Calculations on Eu4SrO5 (europium strontium oxide) (I4/m) with PBE+U yield an enthalpy of formation of -3.06 eV atom⁻¹.